Mg2CrTiN4 in P2/m by DFT (r2SCAN) -> interband ε2 (0.5 eV) 30, interband ε2 (0.75 eV) 17, interband ε2 (1 eV) 6.0, interband ε2 (1.25 eV) 2.5, interband ε2 (1.5 eV) 2.9, interband ε2 (2 eV) 2.4
rock-salt CTa in Fm3̄m, #225 by DFT (r2SCAN) -> interband ε2 (0.5 eV) 19, interband ε2 (0.75 eV) 10, interband ε2 (1 eV) 9.9, interband ε2 (1.25 eV) 13, interband ε2 (1.5 eV) 9.8, interband ε2 (2 eV) 8.3
orthorhombic InLaNiRh in Pmma, #51 by DFT (r2SCAN) -> interband ε2 (0.5 eV) 50, interband ε2 (0.75 eV) 43, interband ε2 (1 eV) 37, interband ε2 (1.25 eV) 31, interband ε2 (1.5 eV) 23, interband ε2 (2 eV) 15
tetragonal Ag₂AuCu in P4/nmm, #129 by DFT (r2SCAN) -> interband ε2 (0.5 eV) 95, interband ε2 (0.75 eV) 30, interband ε2 (1 eV) 9.9, interband ε2 (1.25 eV) 4.7, interband ε2 (1.5 eV) 2.6, interband ε2 (2 eV) 2.3
tetragonal AuPt₂Zn₃ in P4/mmm, #123 by DFT (r2SCAN) -> interband ε2 (3 eV) 9.8, interband ε2 (5 eV) 6.9
cubic Al in P4₁32, #213 by DFT (r2SCAN) -> interband ε2 (3 eV) 4.9, interband ε2 (5 eV) 1.2
tetragonal Ge₃Pt₄SiY₂ in P4̄m2, #115 by DFT (r2SCAN) -> interband ε2 (0.5 eV) 46, interband ε2 (0.75 eV) 29, interband ε2 (1 eV) 25, interband ε2 (1.25 eV) 22, interband ε2 (1.5 eV) 15, interband ε2 (2 eV) 12
orthorhombic Ag₃Al₅Ba₂ in Ibam, #72 by DFT (r2SCAN) -> interband ε2 (3 eV) 11, interband ε2 (5 eV) 4.6